Computed values

r2SCAN run on N3OY4 (Pm-3m, no. 221) finished: bulk modulus = 170 GPa
r2SCAN run on Ba2CaUO6 (barium calcium uranium oxide) (P21/c, no. 14) finished: bulk modulus = 104 GPa
r2SCAN run on Pt7Ga2Sn (I4/mmm) finished: bulk modulus = 202 GPa
r²SCAN+U run on B2NiO6Sn (R-3, no. 148) finished: bulk modulus = 176 GPa